{"compound": "Si57N17H26 glass (density 2.455 g/cm³)", "method": "r2SCAN+rVV10", "remark": "a learned potential made the glass", "cv (harmonic, 100 K) [J/g·K]": 0.268, "cv (harmonic, 150 K) [J/g·K]": 0.436, "cv (harmonic, 200 K) [J/g·K]": 0.582, "cv (harmonic, 250 K) [J/g·K]": 0.702, "cv (harmonic, 300 K) [J/g·K]": 0.797, "cv (harmonic, 400 K) [J/g·K]": 0.934}